Simulation summary

compound	symmetry	system	method	electronic DOS in a window of about ±0.2 eV centered on the Fermi energy [states/eV per atom]
Ni6In2N	Fm-3m	(111) surface, 4.3 Å film	DFT (LDA)	0.930
Ca2MgRh2	P4/mbm	(100) surface, 13.9 Å film	DFT-PBEsol	0.424